## ferroelectric barium aluminate
Meep, on r2SCAN with the gap of HSE06 results
wire-grid extinction ratio at 193 nm: 0.1 dB
wire-grid transmittance at 193 nm: 95 %